Calculated properties

MgNiCr4O8 (F-43m), +3.6% biaxial strain in the (111) plane by LDA (remark: doubtful) -> average DOS within approximately ±0.4 eV of the Fermi level 0.605 states/eV per atom, spin polarization near EF 13.77 %
ordered NbW0.5Mo0.5S4 (Pmm2), constrained to the Nb2WMoSe8 lattice by rev-vdW-DF2 (remark: doubtful: the average over energy may be far from the value at the Fermi level itself, and can even change the other way) -> average DOS within approximately ±0.4 eV of the Fermi level 0.422 states/eV per atom
NbSeTe (P3m1), biaxial ε∥ = +1.5%, (0001) plane by PBE+D3(BJ) (remark: doubtful) -> average DOS within approximately ±0.4 eV of the Fermi level 0.754 states/eV per atom
Cu9TiPt2 (P4/mmm) by optB86b-vdW -> average DOS within approximately ±0.4 eV of the Fermi level 0.612 states/eV per atom
ordered NbS0.25Se1.75 (P3m1) by LDA (remark: doubtful) -> average DOS within approximately ±0.4 eV of the Fermi level 0.696 states/eV per atom
Nb2HfN3 (P2/m) by r2SCAN -> average DOS within approximately ±0.4 eV of the Fermi level 0.393 states/eV per atom
Ti2WHfO8 (Cm), uniaxial strain ∥ [010]: +4.5%, transverse dimensions constant by PBE -> average DOS within approximately ±0.4 eV of the Fermi level 0.344 states/eV per atom
Mo3TiSe4Te4 (P3m1) by PBE -> average DOS within approximately ±0.4 eV of the Fermi level 0.327 states/eV per atom
CuGaCr4S8 (F-43m), -2% uniaxial strain along [111] by PBE (remark: doubtful) -> average DOS within approximately ±0.4 eV of the Fermi level 0.117 states/eV per atom, spin polarization near EF 39.50 %, uniaxial normal stress (compression negative) -2.417 GPa
PdSe2 (Pa-3), -0.75% biaxial strain in the (110) plane by r2SCAN -> average DOS within approximately ±0.4 eV of the Fermi level 0.563 states/eV per atom, E_strained − E_unstrained 0.794 meV per atom, direction-averaged in-plane stress σip (positive for tension) -0.776 GPa
Mo3Ti2HfN6 (P3m1), biaxial ε∥ = -0.8%, (0001) plane by PBEsol -> average DOS within approximately ±0.4 eV of the Fermi level 0.385 states/eV per atom, E_strained − E_unstrained 2.548 meV per atom, direction-averaged in-plane stress σip (positive for tension) -4.988 GPa
V2Hf3Se8Te2 (P3m1) by LDA -> average DOS within approximately ±0.4 eV of the Fermi level 0.527 states/eV per atom, spin polarization near EF 44.99 %, maximum local spin moment 1.196 μB
IrRu6 (P-3m1) by PW91 -> average DOS within approximately ±0.4 eV of the Fermi level 0.893 states/eV per atom
Fe3Mo5Zr4 (C2/m) by PW91 -> average DOS within approximately ±0.4 eV of the Fermi level 1.020 states/eV per atom
ordered Zr0.25Hf0.75Si2 (C222) by LDA -> average DOS within approximately ±0.4 eV of the Fermi level 0.320 states/eV per atom
Sn3Cu2Ni6Pd (P-3m1) by r2SCAN+rVV10 -> average DOS within approximately ±0.4 eV of the Fermi level 0.536 states/eV per atom
NbPBr (P-6m2), -1.5% biaxial strain in the (0001) plane by PBE+D3(BJ) -> average DOS within approximately ±0.4 eV of the Fermi level 0.643 states/eV per atom, E_strained − E_unstrained 4.977 meV per atom, direction-averaged in-plane stress σip (positive for tension) -2.673 GPa
FeCoB (Pbcm), +0.75% uniaxial strain along [001] by PBE -> average DOS within approximately ±0.4 eV of the Fermi level 0.848 states/eV per atom, spin polarization near EF -37.95 %, maximum local spin moment 2.046 μB, E_strained − E_unstrained 0.323 meV per atom, uniaxial normal stress (compression negative) 1.866 GPa
V2MnCoO7 (C2) by rev-vdW-DF2 -> average DOS within approximately ±0.4 eV of the Fermi level 0.479 states/eV per atom, spin polarization near EF -40.16 %, maximum local spin moment 4.041 μB
NiCo3RuSi10 (Imm2), biaxial ε∥ = +3%, (001) plane by PBEsol -> average DOS within approximately ±0.4 eV of the Fermi level 0.380 states/eV per atom, E_strained − E_unstrained 16.72 meV per atom, direction-averaged in-plane stress σip (positive for tension) 6.412 GPa
Ti3P-type Nb3Si (P4_2/n) by rev-vdW-DF2 -> average DOS within approximately ±0.4 eV of the Fermi level 0.715 states/eV per atom
HfNbTi2O8 (Cm), -1.6% biaxial strain in the (100) plane by PBEsol (remark: doubtful) -> average DOS within approximately ±0.4 eV of the Fermi level 0.315 states/eV per atom
NbW3S8 (Pmm2), +1% biaxial strain in the (010) plane by PBEsol (remark: doubtful) -> average DOS within approximately ±0.4 eV of the Fermi level 0.227 states/eV per atom
Fe7Cr5Y (Imm2), biaxial ε∥ = +2%, (001) plane by rSCAN (remark: doubtful) -> average DOS within approximately ±0.4 eV of the Fermi level 0.818 states/eV per atom, spin polarization near EF -0.26 %, maximum local spin moment 2.611 μB
Al9NbTa2 (Fmmm) by PBEsol -> average DOS within approximately ±0.4 eV of the Fermi level 0.183 states/eV per atom
hexagonal FeLuO3 (P6_3cm), ε_[0001] = -2.4%, uniaxial by PBE (remark: doubtful) -> average DOS within approximately ±0.4 eV of the Fermi level 0.524 states/eV per atom, spin polarization near EF -14.07 %
ordered CdSe0.5S0.5 (P4/mmm) by rev-vdW-DF2 (remark: doubtful) -> average DOS within approximately ±0.4 eV of the Fermi level 0.131 states/eV per atom
hexagonal Ta5Si3 (P63/mcm) by PBE -> average DOS within approximately ±0.4 eV of the Fermi level 0.630 states/eV per atom
LaCeRu2Sn2 (P-6m2) by PBEsol -> average DOS within approximately ±0.4 eV of the Fermi level 1.166 states/eV per atom
WMo2ReS8 (P-6m2) by PW91 -> average DOS within approximately ±0.4 eV of the Fermi level 0.252 states/eV per atom
TaC (P63mc) by PBEsol -> average DOS within approximately ±0.4 eV of the Fermi level 0.370 states/eV per atom
In2B4N5As (Cm) by r2SCAN (remark: doubtful) -> average DOS within approximately ±0.4 eV of the Fermi level 0.102 states/eV per atom